DFT results

crystal  space group  functional  magnetization M [μ_B/atom]
monoclinic Na2PaSb2Se6  C2/m, no. 12  r2SCAN+rVV10  0.09
tetragonal Sr2Rh4AuSb3  P-4m2, no. 115  r2SCAN  0.00
monoclinic K2Ce2VS6  C2/m, no. 12  r2SCAN+rVV10  0.27
TiCr3Ga2C2  P3m1  r2SCAN  0.00
orthorhombic VFeAs2  Pmc2_1, no. 26  r2SCAN  0.00
rhombohedral Rb6IF12  R-3, no. 148  r2SCAN  0.05
Ba3Fe2PdO9  P-3m1  r2SCAN+U  0.00
Ti4V9  R-3m  r2SCAN  0.22
tetragonal YMnPd6  P4/mmm, no. 123  r2SCAN  0.00
monoclinic NiRh2Ir3  C2/c, no. 15  r2SCAN  0.23
Ti6PdPt  Pm-3  r2SCAN  0.12
tetragonal Co2RhIr9  P4/mmm, no. 123  r2SCAN  0.00